formula  symmetry  case  method  ΔE$_{f}$ [eV]
GaAl2Sb3  P2  neutral Ga vacancy, 24-atom cell, from the pure elements  LDA  2.43